crystal & space group & system & theory & remark & result \\
\hline
ordered Hf$_{0.5}$Zr$_{0.5}$O$_2$ & #14 & Cu interstitial defect (Cu$_\text{i}$) & DFT (r2SCAN) & may include the filling of a band & binding energy of an extra copper atom to the host lattice -4.10 eV \\
HoPd2In7 & I4/mmm & - & DFT (r2SCAN) & - & density 8.64 g cm⁻³; formation energy with respect to competing phases -10 meV/atom; DOS at E$_F$ 0.29 per eV per atom \\